Computed values

According to r²SCAN, MgCa2O3 (#164) (T = 300 K) has a lattice thermal conductivity within one 100 nm grain (a) of 8.2 W/(m K), a lattice thermal conductivity within one 100 nm grain (b) of 8.2 W/(m K) and a lattice thermal conductivity within one 100 nm grain (c) of 8.4 W/(m K).
According to r2SCAN+U, MoGaF6 (#148) (T = 300 K) has a lattice thermal conductivity within one 100 nm grain (a) of 6.4 W/(m K), a lattice thermal conductivity within one 100 nm grain (b) of 6.4 W/(m K) and a lattice thermal conductivity within one 100 nm grain (c) of 8.9 W/(m K).